formula & symmetry & functional & second-order elastic constant C13 [GPa] & second-order elastic constant C33 [GPa] & second-order elastic constant C44 [GPa] & isotropic Poisson ratio (VRH) \\
\hline
NiRuW2 & No. 123 & DFT-HSE06 & 217.2 & 494.5 & 182.2 & 0.303 \\
RhVZr2 & No. 123 & DFT-PBEsol & 116.8 & 230.9 & 61.30 & 0.377 \\